Computed values

| crystal | symmetry | system | theory | remark | result |
|---|---|---|---|---|---|
| ZnSn$_5$S$_3$Se$_3$ | R3, no. 146 | same cell size and shape as Cd$_5$ZnS$_3$Se$_3$ | TASK | - | density of states within about 0.4 eV of the Fermi energy 0.298 states/eV per atom |
| NiAuPb$_2$ intermetallic | P-3m1, no. 164 | -3.6% isotropic strain within the (10-10) plane | HSE | - | density of states within about 0.2 eV of the Fermi energy 0.409 states/eV per atom; Fermi velocity averaged over the Fermi surface 9.478 10⁵ m/s; average in-plane stress (tensile positive) -3.872 GPa |
| Ba$_3$SnO (barium tin oxide) | Pm-3m, no. 221 | same cell size and shape as Sr$_3$SnO | HSE | without LO-TO splitting | highest Γ-point phonon frequency 244 cm⁻¹ |
| ordered Hf$_{0.75}$Zr$_{0.25}$Se$_{1.25}$Te$_{0.75}$ | P3m1, no. 156 | same cell size and shape as Hf$_3$TiSe$_5$Te$_3$ | DFT-LDA | - | density of states within about 0.4 eV of the Fermi energy 0.248 states/eV per atom |
| ordered In$_{0.4}$Al$_{0.6}$As$_{0.4}$Sb$_{0.6}$ | R3m, no. 160 | same cell size and shape as In$_2$Ga$_3$As$_2$Sb$_3$ | r²SCAN+SOC | - | theoretical bandgap 0.00 eV |
| ScZrRhCu intermetallic | F-43m, no. 216 | - | GGA-PBEsol | - | lowest Γ-point phonon frequency excluding acoustic modes (imaginary reported as negative) 88.10 cm⁻¹ |
| ZrPtPb | F-43m | - | GLLB-SC | - | electron band mass 0.66 m_0 |
| RbCs$_2$P (rubidium cesium phosphide) | Fm-3m, no. 225 | - | GGA-PBEsol | - | bulk modulus 14 GPa |
| rock-salt CaSe | Fm-3m | - | DFT-LDA | - | cell volume per atom 24.4 Å3/atom |
| Ga$_2$MgSiSb$_4$ | I-42m, no. 121 | - | r²SCAN | - | crystal density 4.765 g/cc; average nearest-neighbor distance ⟨d$_{NN}$⟩ 2.636 angstrom; lattice parameter a 6.239 angstrom; c-axis lattice parameter 12.15 angstrom; ⟨d⟩ from the Sb site to its 4 NNs 2.680 angstrom |
| ordered CdGe$_{0.5}$Si$_{0.5}$As$_2$ | I-42m, no. 121 | - | r²SCAN | - | crystal density 5.253 g/cc; average nearest-neighbor distance ⟨d$_{NN}$⟩ 2.462 angstrom; lattice parameter a 5.673 angstrom; c-axis lattice parameter 12.29 angstrom; mean Cd–neighbor distance (4 nearest neighbors) 2.613 angstrom |
| BeCdSe$_2$ (beryllium cadmium selenide) | P-4m2, no. 115 | - | HSE | - | theoretical bandgap 2.50 eV |
| A15 SnTa$_3$ | - | -3.6% isotropic strain within the (001) plane | GGA-PBEsol | - | density of states within about 0.2 eV of the Fermi energy 0.960 states/eV per atom; energy difference ΔE with respect to the unstrained lattice 54.44 meV/atom; average in-plane stress (tensile positive) -15.09 GPa |
| Sc$_4$SnO$_8$ (scandium tin oxide) | C2/m, no. 12 | - | GGA-PBEsol | - | Debye temperature from elastic constants 497.1 K |
| SiSTe | R-3m, no. 166 | -1.5% isotropic strain within the (0001) plane | r²SCAN+D3(BJ) | - | lowest Γ-point phonon frequency excluding acoustic modes (imaginary reported as negative) 23.71 cm⁻¹ |
| FeNiCu$_2$ intermetallic | P4mm, no. 99 | - | GGA-PBEsol | - | E$_{form}$ 0.04 eV atom⁻¹ |
| Ga$_3$B$_2$P$_3$Sb$_2$ | R3m, no. 160 | under biaxial strain of +1% in the (0001) plane, other dimensions fixed | SCAN+rVV10 | - | density of states within about 0.2 eV of the Fermi energy 0.101 states/eV per atom |
| Ca$_4$Zr$_3$O$_{10}$ (calcium zirconium oxide) | I4/mmm, no. 139 | - | rigid-ion Morse (force field) | - | lowest Γ-point phonon frequency excluding acoustic modes (imaginary reported as negative) -97.82 cm⁻¹ |
| antiperovskite Mg$_3$NBi | - | - | DFT-LDA | - | theoretical lowest direct band-gap energy E$_{dir}$ 0.842 eV |
| Be$_3$CdSeTe$_3$ | Amm2, no. 38 | - | GGA-PBEsol | - | reciprocal of the direction-averaged inverse hole effective mass 0.289 m_0; Hill-averaged shear modulus G$_H$ 29.75 GPa; aggregate Young's modulus Y (VRH) 76.12 GPa; Poisson's ratio from the Hill-averaged bulk and shear moduli 0.279; longitudinal sound velocity v$_l$ (polycrystalline) 4.282 km s⁻¹ |
| ordered Sc$_2$S$_{0.5}$Se$_{2.5}$ | C2/m, no. 12 | - | r²SCAN | - | density of states within about 0.2 eV of the Fermi energy 0.061 states/eV per atom |
| ordered InP$_{0.25}$As$_{0.25}$Sb$_{0.5}$ | P3m1, no. 156 | - | r²SCAN+D3(BJ)-ATM | - | E$_{form}$ -0.24 eV atom⁻¹ |
| BaCu2P4 | I4/mmm | - | rMS-RPBEl | - | cell volume per atom 19.2 Å3/atom |
| Ag$_3$LiGe$_2$O$_6$ | P2$_1$, no. 4 | - | r²SCAN | doubtful: the cell and its end members may not have kept one structure | Ag$_2$GeO$_3$–Li$_2$GeO$_3$ mixing energy (P212121 endmembers as reference) 3.277 meV/atom |